DFT results

Formula & Symmetry & Method & Result \\
\hline
tetragonal Tm-Pd-In compound Tm2Pd2In & P4/mbm & r2SCAN & nearest neighbours (Pd–Pd) 2.78 Å; nearest neighbours (Tm–Pd) 2.80 Å; nearest neighbours (Pd–In) 3.00 Å \\
hexagonal Ca-Zn-Sn compound CaZnSn & P63/mmc & r2SCAN & nearest neighbours (Zn–Sn) 2.62 Å; nearest neighbours (Ca–Zn) 3.36 Å \\
Sc12Fe6Sb & Im-3 & r2SCAN & nearest neighbours (Fe–Fe) 2.13 Å; nearest neighbours (Sc–Fe) 2.52 Å; nearest neighbours (Sc–Sb) 3.22 Å \\
triclinic C2H9ClFeN3O3S & P-1 & r2SCAN+rVV10 & nearest neighbours (H–Cl) 2.11 Å \\
trigonal lithium cadmium oxide Li2CdO2 & P-3m1 & r2SCAN & nearest neighbours (Li–O) 1.98 Å; nearest neighbours (Cd–O) 2.37 Å \\
monoclinic bismuth copper oxide Bi3CuO6 & P2/m & r2SCAN & nearest neighbours (Cu–O) 1.84 Å; nearest neighbours (Bi–O) 2.23 Å \\
trigonal BaIO6Tb & P312 & r2SCAN & nearest neighbours (I–O) 1.89 Å; nearest neighbours (Tb–O) 2.28 Å; nearest neighbours (Ba–O) 2.72 Å \\
triclinic BrI8Np2 & P1 & r2SCAN+rVV10 & nearest neighbours (Np–Br) 2.88 Å; nearest neighbours (Np–I) 2.90 Å \\
hexagonal gold antimonide AuSb & P63/mmc & r2SCAN & nearest neighbours (Au–Au) 2.80 Å; nearest neighbours (Au–Sb) 2.91 Å \\
monoclinic cesium lanthanum vanadium selenide CsLaVSe4 & P21/m & r2SCAN+rVV10 & nearest neighbours (V–Se) 2.29 Å; nearest neighbours (La–Se) 3.04 Å; nearest neighbours (Cs–Se) 3.57 Å \\
Ba2LaWO6 & P21/c & r2SCAN+U & nearest neighbours (W–O) 1.93 Å; nearest neighbours (La–O) 2.35 Å; nearest neighbours (Ba–O) 2.73 Å \\
orthorhombic vanadium zinc germanide V12Zn3Ge & Pmmm & r2SCAN & nearest neighbours (V–V) 2.37 Å; nearest neighbours (V–Zn) 2.67 Å; nearest neighbours (V–Ge) 2.68 Å \\
hexagonal Ba5FMn3O12 & P63/m & r2SCAN+U & nearest neighbours (Mn–O) 1.69 Å; nearest neighbours (Ba–F) 2.58 Å; nearest neighbours (Ba–O) 2.65 Å \\
tetragonal lanthanum palladium silver germanide LaPdAgGe2 & I-4m2 & r2SCAN & nearest neighbours (Ge–Ge) 2.47 Å; nearest neighbours (Ag–Ge) 2.59 Å; nearest neighbours (Pd–Ge) 2.59 Å; nearest neighbours (La–Ge) 3.33 Å \\
orthorhombic niobium monoarsenide (NbAs) & Cmcm & r2SCAN & nearest neighbours (Nb–As) 2.58 Å \\
La2NiIr & Amm2 & r2SCAN & nearest neighbours (Ni–Ir) 2.73 Å; nearest neighbours (La–Ir) 2.97 Å; nearest neighbours (La–Ni) 2.98 Å \\
rhombohedral calcium magnesium neptunium oxide CaMg2NpO6 & R3 & r2SCAN+U & nearest neighbours (Mg–O) 2.04 Å; nearest neighbours (Np–O) 2.06 Å; nearest neighbours (Ca–O) 2.27 Å \\
monoclinic barium mercury beryllium fluoride BaHgBe2F8 & C2/m & r2SCAN & nearest neighbours (Be–F) 1.54 Å; nearest neighbours (Hg–F) 2.21 Å; nearest neighbours (Ba–F) 2.64 Å \\
monoclinic Ba-Cu-Zn compound BaCu2Zn2 & C2/c & r2SCAN & nearest neighbours (Cu–Zn) 2.44 Å; nearest neighbours (Ba–Cu) 3.30 Å \\
cubic rubidium barium copper selenide Rb6Ba4Cu12Se13 & Im-3 & r2SCAN+rVV10 & nearest neighbours (Cu–Se) 2.38 Å; nearest neighbours (Ba–Se) 3.25 Å; nearest neighbours (Rb–Se) 3.38 Å \\
monoclinic cesium cerium chromium oxide CsCeCr2O8 & C2/m & r2SCAN+U & nearest neighbours (Cr–O) 1.60 Å; nearest neighbours (Ce–O) 2.37 Å; nearest neighbours (Cs–O) 3.13 Å \\
trigonal indium gallium tin fluoride InGaSnF6 & P3m1 & r2SCAN+rVV10 & nearest neighbours (Ga–F) 1.87 Å; nearest neighbours (Sn–F) 2.20 Å; nearest neighbours (In–F) 2.46 Å \\
Nb3VTe8 & R-3m & r2SCAN+rVV10 & nearest neighbours (V–Te) 2.75 Å; nearest neighbours (Nb–Te) 2.79 Å \\
RhNb3S6 & P-1 & r2SCAN & nearest neighbours (Rh–S) 2.38 Å; nearest neighbours (Nb–S) 2.41 Å \\